DFT-HSE06 predicts that CaCu4In [No. 216] (uniaxial strain ε = -0.75% along [001]) has a calculated E_gap of 0.00 eV.
DFT-r2SCAN gives Rh2Co3Ni [No. 12] a length of lattice vector a of 8.434 angstrom, a b-axis lattice constant of 2.604 angstrom, a unit-cell parameter c of 7.215 angstrom, a calculated density of 10.17 g/cm^3, a mean NN distance of 2.522 angstrom and a conventional-cell β of 114.5 °.
DFT-PBEsol gives Mg3TaN3 [Cmcm] a V/N of 13.0 A^3/atom.
rVV10 predicts that NbCdI4 [C2/m] has a formation energy of -0.68 eV/atom.
DFT-HSE06 predicts that Be2Zn3CdSeS3Te2 [No. 1] has a V/N of 21.9 A^3/atom.
HSEsol predicts that TiNbMoCu [No. 216] (under biaxial strain of +1% in the (001) plane) (remark: without LO-TO splitting) has a highest Γ-point phonon frequency of 245 cm⁻¹.
MEAM (force field) gives Pt3Cu [I4/mmm] a V/N of 14.4 A^3/atom.
DFT-PBEsol gives CuGaC4N4 [No. 215] a static εr of 3.4.
DFT-r2SCAN gives ZnB2SiO6 [No. 148] a me* of 0.66 m0.
r²SCAN+D3(BJ) predicts that NaHClBr [No. 8] has a min. optical phonon freq. at Γ (imag. as negative) of 76.34 cm⁻¹, an average electronic part of the relative permittivity of 2.493 and a zero-frequency electronic refractive index (directional average) of 1.579.
PBE0 predicts that NaYRuH6 [No. 216] has a min. optical phonon freq. at Γ (imag. as negative) of 169.8 cm⁻¹.
DFT-HSE06 predicts that YWO4 [No. 15] (remark: doubtful: a missing or small moment may come from starting with too little spin, or none) has a calculated E_gap of 0.00 eV.
vdW-DF2 predicts that SrMgOTe [P63mc] has a min. optical phonon freq. at Γ (imag. as negative) of 48.69 cm⁻¹.
DFT (LDA) predicts that NbGe [P63/mmc] has an electronic DOS in a window of about ±0.2 eV centered on the Fermi energy of 0.883 states/eV per atom and a mean Fermi speed of 4.595 10⁵ m/s.
DFT-PBEsol predicts that Gd3As2Bi [No. 164] has an electronic DOS in a window of about ±0.2 eV centered on the Fermi energy of 0.258 states/eV per atom, a spin polarisation near the Fermi level of 6.42 %, a VRH shear modulus G of 39.50 GPa, a Young's modulus (Voigt–Reuss–Hill average) of 99.66 GPa, a C11 of 116.3 GPa and a C12 of 36.04 GPa.
DFT-PBEsol gives KCoO2 [No. 129] (remark: not the ground state) a formation energy of -1.11 eV/atom.